First-principles data

the gas-phase dissociation Co(CO)2(NO)(OH2) → Co(CO)2(NO) + H2O by r2SCAN-D4//ωB97X-D3(BJ) (remark: not checked against measurements) → bond dissociation energy D_0 0.61 eV
PtI$_2$ + I channel of gas-phase PtI$_3$ dissociation by B2GP-PLYP-D3(BJ)//ωB97X-D3(BJ) (remark: not checked against measurements; includes a large, rough spin-orbit shift) → bond dissociation energy D_0 1.65 eV
gas-phase dissociation LaCl2(OMe) → LaCl(OMe) + Cl by r2SCAN-D4//ωB97X-D3(BJ) (remark: not checked against measurements) → bond dissociation energy D_0 5.27 eV
gas-phase dissociation AsH2(vinyl) → AsH(vinyl) + H by B2GP-PLYP-D3(BJ)//ωB97X-D3(BJ) (remark: not checked against measurements) → bond dissociation energy D_0 2.89 eV
Si$_2$H$_5$ + Cl channel of gas-phase Si$_2$H$_5$Cl dissociation, parent molecule: chlorodisilane by PBE0-D3(BJ)//ωB97X-D3(BJ) (remark: not checked against measurements) → bond dissociation energy D_0 4.43 eV
the gas-phase dissociation SiH2(NiPr2) → SiH2 + NiPr2 by ωB97M-V//ωB97X-D3(BJ) (remark: not checked against measurements) → bond dissociation energy D_0 2.80 eV
gas-phase dissociation SeHEt → SeH + C2H5 by r2SCAN-D4//ωB97X-D3(BJ) (remark: not checked against measurements) → bond dissociation energy D_0 2.43 eV
the gas-phase dissociation NiO(OH) → NiO + OH by PBE0-D3(BJ)//ωB97X-D3(BJ) (remark: not checked against measurements) → bond dissociation energy D_0 3.50 eV
the gas-phase dissociation Nb(NH2)2 → Nb(NH2) + NH2 by ωB97M-V//ωB97X-D3(BJ) (remark: not checked against measurements) → bond dissociation energy D_0 4.01 eV
gas-phase dissociation PhCHO → C7H5O (SMILES O=[C]c1ccccc1) + H, parent molecule: benzaldehyde by B2GP-PLYP-D3(BJ)//ωB97X-D3(BJ) (remark: not checked against measurements) → bond dissociation energy D_0 3.76 eV
AlH(SH) + H channel of gas-phase AlH$_2$(SH) dissociation by PBE0-D3(BJ)//ωB97X-D3(BJ) (remark: not checked against measurements) → bond dissociation energy D_0 3.34 eV
the gas-phase dissociation GeFBr3 → GeFBr2 + Br by B2GP-PLYP-D3(BJ)//ωB97X-D3(BJ) (remark: not checked against measurements) → bond dissociation energy D_0 3.17 eV